| compound | system | method | remark | ΔE‡ from the separately adsorbed reactants [eV] |
|---|---|---|---|---|
| surface reaction CH₂CC* + O* ⟶ CHCC* + OH* on the Ru(101̄1) slab | - | rev-vdW-DF2 | this method missed its lab check | 1.70 |
| the reaction Rh(Me-amd)(CO)2* + O* → Rh(CO)2* + CH3NC(CH3)(O)NCH3* on Rh(111) | Me-amd: N,N'-dimethylacetamidinate | rev-vdW-DF2 | this method missed its lab check; only an estimate, as no saddle converged | 1.81 |
| conversion of surface-bound cyclo[CH(O)CH₂CH₂CHCHCH] to cyclo[CH(O)CH₂CHCHCHCH] by O adatoms, with OH* as co-product, on Mo(110) | - | rev-vdW-DF2 | this method missed its lab check | 1.44 |
| reaction Ir(MeCp)(chd)* + O* → Ir(MeCp)* + cyclo[CH(O)CHCH2CH2CHCH]* on Ir(111) | chd: 1,3-cyclohexadiene | rev-vdW-DF2 | this method missed its lab check; the path may rise further; only an estimate, as no saddle converged | 1.08 |